Simulation summary

PET-OMat-S (machine-learned potential) gives Ba4SbS2 (space group Cmcm, No. 63) (remark: without LO-TO splitting) a highest Γ-point phonon frequency of 196 cm-1.

r2SCAN predicts that In2GeSTe2 (space group P3m1, No. 156) (remark: without LO-TO splitting) has a highest Γ-point phonon frequency of 198 cm-1.

PBEsol gives TiVO4 (space group P21/m) (remark: without LO-TO splitting) a highest Γ-point phonon frequency of 925 cm-1.

PET-OMat-S (machine-learned potential) gives Cu8Ge (space group I4/mmm) (remark: without LO-TO splitting) a highest Γ-point phonon frequency of 206 cm-1.

PET-MAD-S 1.6 (machine-learned potential) predicts that Pt5Al (space group Cmmm) (remark: without LO-TO splitting) has a highest Γ-point phonon frequency of 238 cm-1.

PBEsol gives In3GaP2Sb2 (space group R3m, No. 160) (remark: without LO-TO splitting) a highest Γ-point phonon frequency of 335 cm-1.

PBEsol gives Nb2RuTe4 (space group C2/m, No. 12) (remark: without LO-TO splitting) a highest Γ-point phonon frequency of 252 cm-1.

rVV10 predicts that TaWO4 (space group Cm, No. 8) (remark: without LO-TO splitting) has a highest Γ-point phonon frequency of 693 cm-1.

PBEsol predicts that Ag2ZnSiO4 (space group I-4, No. 82) (remark: without LO-TO splitting) has a highest Γ-point phonon frequency of 864 cm-1.

EAM (force field) predicts that AgCu9 (space group Cmmm, No. 65) (remark: without LO-TO splitting) has a highest Γ-point phonon frequency of 249 cm-1.

MACE-MPA-0 (machine-learned potential) gives ScCrO4 (space group I41/amd) (remark: without LO-TO splitting) a highest Γ-point phonon frequency of 828 cm-1.

r2SCAN predicts that Zr5RuFe4 (space group P4/mmm, No. 123) (remark: doubtful; without LO-TO splitting) has a highest Γ-point phonon frequency of 239 cm-1.

rVV10 predicts that SrGe2P2 (space group R-3m) (remark: without LO-TO splitting) has a highest Γ-point phonon frequency of 299 cm-1.

SevenNet-l3i5 (machine-learned potential) predicts that ordered Cd0.2Zn0.8Te (space group Cm, No. 8) (remark: without LO-TO splitting) has a highest Γ-point phonon frequency of 177 cm-1.

PBEsol predicts that ordered ZnS0.4Te0.6 (space group I-4m2, No. 119) (remark: without LO-TO splitting) has a highest Γ-point phonon frequency of 282 cm-1.

PET-OMAD-S (machine-learned potential) gives Ag9Cu (space group C2/m, No. 12) (remark: without LO-TO splitting) a highest Γ-point phonon frequency of 192 cm-1.

PBEsol predicts that CaLa2P (space group R-3m, No. 166) (remark: without LO-TO splitting) has a highest Γ-point phonon frequency of 277 cm-1.

EAM (force field) gives ZrPd6Au2 (space group C2/m, No. 12) (remark: without LO-TO splitting) a highest Γ-point phonon frequency of 208 cm-1.

MACE-MPA-0 (machine-learned potential) predicts that Ti2TaNbN4 (space group I4/mmm, No. 139) (remark: without LO-TO splitting) has a highest Γ-point phonon frequency of 579 cm-1.

Stillinger-Weber (force field) gives Cd5S2SeTe2 (space group Cm, No. 8) (remark: without LO-TO splitting) a highest Γ-point phonon frequency of 356 cm-1.

rVV10 gives Zr3TaS8 (space group R-3m, No. 166) (remark: without LO-TO splitting) a highest Γ-point phonon frequency of 332 cm-1.

PET-OMat-S (machine-learned potential) gives Ru2CoCuAl4 (space group P4mm, No. 99) (remark: without LO-TO splitting) a highest Γ-point phonon frequency of 373 cm-1.

MACE-MPA-0 (machine-learned potential) gives TiTaO4 (space group P2/c) (remark: without LO-TO splitting) a highest Γ-point phonon frequency of 610 cm-1.

PBEsol gives BaMgCu2 (space group P63/mmc) (remark: without LO-TO splitting) a highest Γ-point phonon frequency of 289 cm-1.

SevenNet-l3i5 (machine-learned potential) predicts that Cu2CdIn2Se5 (space group Cm, No. 8) (remark: without LO-TO splitting) has a highest Γ-point phonon frequency of 209 cm-1.

PBEsol predicts that SrNi2P2 (space group I4/mmm, No. 139) (remark: without LO-TO splitting) has a highest Γ-point phonon frequency of 336 cm-1.

SevenNet-0 (machine-learned potential) predicts that Au4Al3 (space group I4/mmm) (remark: without LO-TO splitting) has a highest Γ-point phonon frequency of 308 cm-1.

PET-MAD-S 1.6 (machine-learned potential) predicts that Ta2MoN3 (space group Pmc2_1, No. 26) (remark: without LO-TO splitting) has a highest Γ-point phonon frequency of 727 cm-1.

PET-MAD-S 1.6 (machine-learned potential) predicts that AuAsTe (space group P2_1/c, No. 14) (remark: without LO-TO splitting) has a highest Γ-point phonon frequency of 211 cm-1.

MACE-MPA-0 (machine-learned potential) gives HfZr2NbN4 (space group R3m, No. 160) (remark: without LO-TO splitting) a highest Γ-point phonon frequency of 483 cm-1.

EAM (force field) gives PdCu2Al (space group F-43m) (remark: without LO-TO splitting) a highest Γ-point phonon frequency of 252 cm-1.

PET-OMat-S+D3(BJ) (machine-learned potential) predicts that WMo2S3Te3 (space group Cm, No. 8) (remark: without LO-TO splitting) has a highest Γ-point phonon frequency of 415 cm-1.